Calculated properties

With SCAN, we obtain for rhombohedral NaAsCO in R3m, #160 a hole mass (harmonic mean over directions) of 1.444 m_e.

Calculations on cubic AgNi2Sn intermetallic in Fm-3m, #225 with vdW-DF-cx (remark: without LO-TO splitting) yield a top optical phonon of 207 cm-1.

Calculations on HfNiSi in F-43m with r²SCAN yield a mean electron mass of 0.67 m_e.

Calculations on rhombohedral Al4P3As in R3m, #160 with GFN1-xTB (tight binding) (remark: without LO-TO splitting) yield a top optical phonon of 423 cm-1.

Calculations on rhombohedral B2AsSb in R3m, #160 (+0.75% [0001] uniaxial strain) with GGA-PBEsol yield a hole mass (harmonic mean over directions) of 0.224 m_e, a shear modulus (Hill average) of 100.6 GPa, a Young's modulus (Hill average) of 234.0 GPa, an elastic constant C11 of 259.7 GPa and an elastic constant C12 of 49.28 GPa.

With GGA-PBEsol, we obtain for rhombohedral sodium yttrium selenide NaYSe2 in R-3m, #166 an elastic constant C33 of 58.23 GPa, an elastic constant C44 of 23.35 GPa, a Poisson's ratio (Hill average) of 0.236, a longitudinal speed of sound in a polycrystal of 4.134 km/s, a transverse speed of sound in a polycrystal of 2.429 km/s and an elastic Debye temperature of 274.3 K.

With PET-MAD-S 1.6 (machine-learned potential), we obtain for tetragonal scandium gallium aluminum nitride ScGaAlN3 in I4mm, #107 (under +1.5% shear between [110] and [001]) an energy relative to the unstrained cell of 1.378 meV/atom and a shear stress of 2.983 GPa.

With PBEsol+SOC, we obtain for rock-salt CdS (remark: doubtful: the gap is so narrow that the bands may be crossed or inverted) a calculated band gap of 0.13 eV. In experiments on CdS (hexagonal), the band gap is 2.5 eV (direct, bulk).

Calculations on gamma-CuBr (0.5 GPa) with r²SCAN yield a calculated band gap of 0.87 eV. In experiments on CuBr (zincblende, F-43m) at ambient pressure, the band gap is 2.99 eV.

With GGA-PBEsol, we obtain for tetragonal ScAl2Rh intermetallic in P4/mmm, #123 a density of 5.304 g/cm³, a mean distance to the nearest neighbour of 2.751 Å, a mean distance from Rh to its 12 nearest neighbours of 2.819 Å and a mean distance from Al to its 12 nearest neighbours of 2.819 Å.

Calculations on tetragonal SiGeO4 in I4_1md, #109 with rigid-ion Morse (force field) yield a volume of 8.9 Å³/atom.

With GW (G0W0 from PBE), we obtain for AlSb in F-43m (+1.5% uniaxial strain along [110]) a calculated smallest direct gap of 2.218 eV. When unstrained AlSb (F-43m) is measured, the smallest direct gap is 2.21 eV (298 K).

Calculations on trigonal HgZn2S2Te in P3m1, #156 with PET-OMAD-S (machine-learned potential) (remark: without LO-TO splitting) yield a top optical phonon of 315 cm-1.

Calculations on trigonal CdBeSSe in P3m1, #156 with PET-OMAD-S (machine-learned potential) yield a lowest optical phonon at the zone centre (negative if imaginary) of 75.30 cm⁻¹.

With r²SCAN, we obtain for InB3N4 in P-43m (+1.5% biaxial strain in the (001) plane, other dimensions held) a hole mass (harmonic mean over directions) of 0.871 m_e, an energy relative to the unstrained cell of 6.690 meV/atom and a mean in-plane stress, positive in tension of 9.191 GPa.

Calculations on beta-NaN3 with r²SCAN yield a volume of 14.2 Å³/atom.